{"formula": "La4AuSe3", "sg": "P2/c", "xc": "r²SCAN+rVV10", "intraband plasma frequency [eV]": 1.92, "root mean square (RMS) electron velocity on the Fermi surface [×10⁵ m/s]": 2.32, "electrical resistivity times electron MFP [×10⁻¹⁶ Ω m²]": 33.1, "smallest intraband plasma frequency [eV]": 1.55, "max. plasma freq. [eV]": 2.28, "product of resistivity and electron mean free path along the most favourable axis [×10⁻¹⁶ Ω m²]": 24.5}
{"formula": "Ba4PdAg3", "sg": "Pmm2", "xc": "r2SCAN", "intraband plasma frequency [eV]": 3.08, "root mean square (RMS) electron velocity on the Fermi surface [×10⁵ m/s]": 4.28, "electrical resistivity times electron MFP [×10⁻¹⁶ Ω m²]": 23.7, "smallest intraband plasma frequency [eV]": 2.14, "max. plasma freq. [eV]": 3.59, "product of resistivity and electron mean free path along the most favourable axis [×10⁻¹⁶ Ω m²]": 18.3}